DFT results

1. cubic aluminum arsenide in F4̄3m, 90° partial dislocation of Shockley type, Burgers vector 1/6⟨112⟩, line along ⟨110⟩, glide plane (111), core structure: glide set, with the double-period reconstruction, dipole array with cores 20 Å apart: HSE06 on r²SCAN geometries (remark: not checked against measurements) total energy per unit length of dislocation line, E_core + E_el + E_SF, Al/As core average 0.608 eV/Å
2. cubic zinc telluride in F4̄3m, perfect dislocation of 60° character, b = 1/2⟨110⟩, ξ ∥ ⟨110⟩, (111) glide plane, most favourable core geometry identified, periodic array of dipoles with cores spaced 20 Å: dielectric-dependent r²SCAN hybrid on r²SCAN geometries (remark: not checked against measurements; a split core, whose energy depends on the cell) E_core + E_el per unit length, mean of Te and Zn cores 0.720 eV/Å
3. hexagonal indium nitride in P6₃mc, screw-type threading dislocation, Burgers vector [0001], line along [0001], core structure: double 6 ring, with its middle columns unbonded, dipole array with cores 21 Å apart: LAK on r²SCAN geometries (remark: not checked against measurements; the cell has little or no gap, so it may not be converged) dislocation energy per unit length, including core and elastic contributions 2.785 eV/Å
4. cubic cadmium telluride in F4̄3m, positive Frank partial dislocation, b = 1/3⟨111⟩, line direction ⟨110⟩, stacking fault on (111), lowest-energy core structure found, dislocation dipole array with core separation 24 Å: HSE06 on r²SCAN geometries (remark: not checked against measurements) total energy per unit length of dislocation line, E_core + E_el + E_SF, Cd/Te core average 0.582 eV/Å
5. cubic indium phosphide in F4̄3m, Lomer dislocation, Burgers vector 1/2⟨110⟩, line along ⟨110⟩, glide plane (001), core structure: 5/7 ring, dipole array with cores 21 Å apart: HSE06 on r²SCAN geometries (remark: not checked against measurements; the crystal between the cell's cores is strongly sheared) E_core + E_el per unit length, mean of In and P cores 0.964 eV/Å
6. hexagonal gallium nitride in P6₃mc, basal-plane full screw dislocation, Burgers vector 1/3⟨11-20⟩, line along ⟨11-20⟩, core structure: glide set, reconstructed with a double period, dipole array with cores 16 Å apart: dielectric-dependent r²SCAN hybrid on r²SCAN geometries (remark: not checked against measurements) dislocation energy per unit length, including core and elastic contributions 1.685 eV/Å
7. cubic boron phosphide in F4̄3m, positive Frank partial dislocation, Burgers vector 1/3⟨111⟩, line along ⟨110⟩, fault plane (111), core structure: 5/7 ring, with every atom fourfold, dipole array with cores 16 Å apart: HSE06 on r²SCAN geometries (remark: not checked against measurements; the cell has little or no gap, so it may not be converged; an electronic state is unsure) total energy per unit length of dislocation line, E_core + E_el + E_SF, B/P core average 2.294 eV/Å
8. GaP in F-43m, Lomer edge dislocation, Burgers vector 1/2⟨110⟩, line along ⟨110⟩, glide plane (001), core structure: 5/7 ring, dipole array with cores 19 Å apart: HSE06 on r²SCAN geometries (remark: not checked against measurements; the crystal between the cell's cores is strongly sheared) E_core + E_el per unit length, mean of Ga and P cores 1.189 eV/Å
9. cubic tungsten in Im3̄m, 1/2⟨111⟩ dislocation with its line parallel to the Burgers vector, b = 1/2⟨111⟩, line direction ⟨111⟩, dislocation dipole array with core separation 24 Å: r²SCAN on PBEsol geometries (remark: not checked against measurements) dislocation energy per unit length, including core and elastic contributions 1.592 eV/Å
10. cubic silicon in Fd3̄m, 30° partial dislocation of Shockley type, Burgers vector 1/6⟨112⟩, line along ⟨110⟩, glide plane (111), core structure: glide set, with its core atoms paired along the line, dipole array with cores 18 Å apart: HSE06 on r²SCAN geometries (remark: not checked against measurements) E_core + E_el + E_SF per unit length of dislocation 0.422 eV/Å
11. hexagonal silicon carbide in P6₃mc, 30° basal-plane Shockley partial, 4H polytype, Burgers vector 1/3⟨1-100⟩, line along ⟨11-20⟩, glide plane (0001), core structure: glide set, with its core atoms paired along the line, dipole array with cores 17 Å apart: HSE06 on r²SCAN geometries (remark: not checked against measurements) total energy per unit length of dislocation line, E_core + E_el + E_SF, C/Si core average 1.008 eV/Å
12. cubic germanium in Fd3̄m, vacancy-type Frank partial dislocation, b = 1/3⟨111⟩, line direction ⟨110⟩, stacking fault on (111), lowest-energy core structure found, dislocation dipole array with core separation 16 Å: dielectric-dependent r²SCAN hybrid on r²SCAN geometries (remark: not checked against measurements; the cell has little or no gap, so it may not be converged; a split core, whose energy depends on the cell; an electronic state is unsure) E_core + E_el + E_SF per unit length of dislocation 0.891 eV/Å
13. cubic boron arsenide in F4̄3m, vacancy-type Frank partial dislocation, b = 1/3⟨111⟩, line direction ⟨110⟩, stacking fault on (111), lowest-energy core structure found, dislocation dipole array with core separation 14 Å: HSE06 on r²SCAN geometries (remark: not checked against measurements; a split core, whose energy depends on the cell) total energy per unit length of dislocation line, E_core + E_el + E_SF, As/B core average 1.582 eV/Å